r²SCAN predicts that orthorhombic Zr₅Ge₂Sb₂ (No. 64) has a density of 7.29 g/cm³, an energy above competing phases of 3 meV/atom, a cohesive energy of 5.49 eV/atom and a states at Fermi level of 0.39 per eV per atom.